Calculated properties

non-crystalline Ga-Zn oxide of metal composition Ga:Zn = 5:1, O atom (neighbours Ga at 1.84 Å (which has 4 O), Ga at 1.84 Å (4 O), Zn at 2.06 Å (4 O); 2.35 Å from the defect) at an O vacancy (charge +2; the missing O was bonded to 3 Ga and 1 Zn; nearest metals Zn at 2.3 Å, Ga at 2.4 Å, Ga at 2.5 Å, Ga at 2.6 Å and Ga at 3.2 Å), 1 eV broadening, energy scale calibrated to ZnO's measured peak / r2SCAN with a full core hole (remark: such values missed their lab check; a learned potential made the glass; includes a lasting rearrangement of the glass) / onset of the O K-edge absorption (where the cross-section reaches 0.25 Mb): 532.57 eV / centroid of the O K-edge absorption (over 528 to 548 eV): 538.60 eV / peak energy of the O K-edge absorption (1st of 3 peaks): 534.5 eV / peak energy of the O K-edge absorption (2nd of 3 peaks): 537.7 eV / peak energy of the O K-edge absorption (3rd of 3 peaks): 543.3 eV
non-crystalline In-Zn oxide of metal composition In:Zn = 2:1, O atom (neighbours Zn at 1.90 Å (which has 4 O), In at 2.05 Å (5 O), In at 2.13 Å (5 O), Zn at 2.46 Å (5 O)), defect-free, quenched sample 8, 1 eV broadening, energy scale calibrated to ZnO's measured peak / LAK with a full core hole on r2SCAN geometries (remark: such values missed their lab check; a learned potential made the glass) / onset of the O K-edge absorption (where the cross-section reaches 0.25 Mb): 531.45 eV / centroid of the O K-edge absorption (over 528 to 548 eV): 538.39 eV / peak energy of the O K-edge absorption (1st of 3 peaks): 532.9 eV / peak energy of the O K-edge absorption (2nd of 3 peaks): 534.5 eV / peak energy of the O K-edge absorption (3rd of 3 peaks): 542.6 eV